r2SCAN+rVV10 gives orthorhombic Au₂BaSiS₄ [#23] an average Bader volume of Ba of 27.6 Å3, an average Bader volume of Au of 25.5 Å3, an average Bader volume of Si of 5.9 Å3 and an average Bader volume of S of 26.8 Å3.
DFT (r2SCAN) predicts that orthorhombic Ga₉In₂Sr₃ [#71] has an average Bader volume of Sr of 19.3 Å3, an average Bader volume of In of 26.1 Å3 and an average Bader volume of Ga of 22.8 Å3.
DFT (r2SCAN) predicts that double perovskite ReCdBa₂O₆ has an average Bader volume of Ba of 22.6 Å3, an average Bader volume of Cd of 13.0 Å3, an average Bader volume of Re of 9.1 Å3 and an average Bader volume of O of 13.0 Å3.
DFT (r2SCAN) gives orthorhombic CaSi₆N₈ [#44] an average Bader volume of Ca of 14.9 Å3, an average Bader volume of Si of 4.4 Å3 and an average Bader volume of N of 16.8 Å3.
r2SCAN+rVV10 predicts that orthorhombic NH₄PO₂F₂ [#62] has an average Bader volume of N of 15.0 Å3, an average Bader volume of H of 2.5 Å3, an average Bader volume of P of 2.9 Å3, an average Bader volume of O of 18.1 Å3 and an average Bader volume of F of 15.8 Å3.
DFT (r2SCAN) predicts that tetragonal Pd₂HfMgSb₂ [#122] has an average Bader volume of Mg of 6.4 Å3, an average Bader volume of Hf of 15.1 Å3, an average Bader volume of Pd of 23.4 Å3 and an average Bader volume of Sb of 29.0 Å3.
r2SCAN+U gives Rb5Ce2F12 [C2/m] an average Bader volume of Rb of 26.5 Å3, an average Bader volume of Ce of 15.4 Å3 and an average Bader volume of F of 16.4 Å3.
r2SCAN+rVV10 predicts that orthorhombic SnLaBa₂Se₅ [#36] has an average Bader volume of Ba of 27.9 Å3, an average Bader volume of La of 22.6 Å3, an average Bader volume of Sn of 22.0 Å3 and an average Bader volume of Se of 36.3 Å3.